DFT results

1. Ag1 As1 In2 S2 (space group I4̄m2): r2SCAN+rVV10 mh (∥ ab) 0.57 m₀, effective hole mass along the crystallographic c axis 0.85 m₀
2. C17H13ClN4O (space group P-1): r2SCAN+rVV10 effective mass of holes at an angle of 3° to [101] 2.3 m₀, effective mass of holes at an angle of 7° to [101̄] 27 m₀, mh* normal to the ac plane 44 m₀